Calculated properties

Compound, Space group, Theory, Optical anisotropy Δn, RI
CdZr2O5, Cmcm, "HSE06, of the electrons alone, at long wavelengths", 0.059, 1.945